First-principles data

* cubic Al2 Co1 Ru1 (Fm-3m), point defect Sn_Al, 1/16 substitution: GGA-PBEsol (remark: doubtful) density of electronic states g(E) within roughly 0.4 eV on either side of the Fermi level 0.441 states/eV per atom
* tetragonal ordered PbTe0.25S0.25Se0.5 (I4/mmm), (100) slab, film thickness 6.2 Å: GGA-PBEsol VBM depth below vacuum 4.28 eV
* Ge7C (P-43m): r²SCAN density of electronic states g(E) within roughly 0.4 eV on either side of the Fermi level 0.089 states/eV per atom
* monoclinic ordered In0.25Ga0.5Al0.25P (Cm), (010) slab, film thickness 9.8 Å: r²SCAN VBM depth below vacuum 5.67 eV
* NaLaO2 (R-3m), (11-20) surface, 7.2 Å film: GGA-PBE VBM depth below vacuum 3.71 eV
* Ca3 Hg2, slab cut parallel to the (100) plane, ca. 8 Å thick, outermost mercury exchanged for silver: GGA-PBEsol work function 2.94 eV
* orthorhombic ordered SnW0.5Mo0.5S4 (Pmm2), point defect Ga_Sn (site 1 of 2), 1/4 substitution: rVV10 lattice parameter a 3.409 angstrom, unit cell dimension b 11.94 angstrom, c-axis length 6.375 angstrom, average bond length at the dopant site (6 nearest neighbors) 2.623 angstrom, ΔV_atom/V_atom -0.486 %
* hexagonal C1 N2 Ti1 W2 (P-6m2), (11-20) slab, film thickness 5.7 Å: GGA-PBEsol work function 4.38 eV
* monoclinic O3 Sc2 (C2/m), (100) slab, film thickness 22.5 Å: HSE VBM depth below vacuum 7.50 eV
* orthorhombic Hf1 Pt1 Si1 (Pnma), (001) slab, film thickness 15.0 Å: GGA-PBEsol avg. NN distance rNN 2.541 angstrom, slab thickness between the outermost nuclei 13.64 angstrom, minimum interatomic distance 2.426 angstrom
* monoclinic Co4 Ni1 Pt2 (C2/m), (100) slab, film thickness 8.5 Å: GGA-PBEsol γ_surf 2.43 J/m^2
* monoclinic Ir1 Pd3 (P21/m): LDA volume per atom 14.0 Å3/atom